Simulation summary

Task: estimate the r2SCAN+rVV10 result for the (110) face of Cu1 In3 Se5 [P1, no. 1].
Answer: surface energy 0.57 J/m²

Task: estimate the r²SCAN result for YNiIr2Si2 [Imma].
Answer: width of the photon-energy interval showing hyperbolic behaviour 0.00 eV, chroma in the L*a*b* color space 5, lightness L* 75, CIELAB a* 3, colour coordinate b* 3 and minimum plasma frequency over polarization directions 2.75 eV

Q: What does r2SCAN, from the Fermi surface give for Al2 Mg1 Si2 [P3̄m1, no. 164]?
A: The mean plasma frequency is 1.84 eV.

Task: estimate the r2SCAN, for the best-conducting or the mean polarisation result for In4 Mg2 Zr1 [I4/mmm, no. 139] (remark: above a zero of ε1 at 0.87 eV that is too damped to count).
Answer: energy of the first plasmon for the polarisation of highest conductivity or averaged over polarisations 12.25 eV

Q: What does r2SCAN, from the optical spectrum give for As1 Hf9 W4 [P6₃/mmc, no. 194]?
A: The free-carrier plasma frequency ωp is 1.90 eV.

Q: What does r2SCAN+U give for B2 Cr1 Ga1 O6 [R3̄, no. 148]?
A: The net spin moment is 0.30 μB per atom.

Q: What does r²SCAN give for N4 Sc3 Zr1 [Cmmm, no. 65]?
A: The net spin moment is 0.00 μB per atom.

Q: What does r²SCAN give for O25 Ta9 V1 [I4̄, no. 82]?
A: The modulus of rigidity is 83 GPa and the Young modulus is 216 GPa.

Q: What does r²SCAN give for Al1 P1 Rb1 [C2/m, no. 12]?
A: The modulus of rigidity is 21 GPa and the Young modulus is 52 GPa.

Task: estimate the r2SCAN, with a core hole result for half-Heusler MgNiSb [F4̄3m, no. 216].
Answer: mean Ni 2p3/2 core-level binding energy from core-hole calculations 852.28 eV and range of Ni 2p3/2 core-level binding energies across sites 0.00 eV

Q: What does r2SCAN+rVV10 give for the (010) face of wurtzite-kesterite Cu₂ZnSiS₄?
A: The surface energy is 0.53 J/m².

Task: estimate the r²SCAN result for Mg1 N2 Zr1 [I4₁/amd, no. 141].
Answer: a-axis lattice thermal conductivity at 300 K (r2SCAN, phonon BTE) 13.10 W/m-K, b-axis lattice thermal conductivity at 300 K from the Boltzmann transport equation with r2SCAN 13.10 W/m-K, c-axis κ_lat at 300 K from first-principles Boltzmann transport (r²SCAN) 10.49 W/m-K, Λ at κ_cum/κL = 0.5 (r2SCAN phonon BTE, 300 K) 109.1 nm, κL (avg., isotopically pure, 300 K, r2SCAN-BTE) 12.49 W/m-K and four-phonon scattering fraction for heat-carrying modes at 300 K from the Boltzmann transport equation with r2SCAN 9.6 %